First-principles data

When the elementary step SiH4* + * → SiH3* + H* on NbSi2(10-12) with Si termination is calculated with optB88-vdW//rev-vdW-DF2 (remark: not checked against measurements), the ΔE of reaction with adsorbates at infinite separation is -0.59 eV.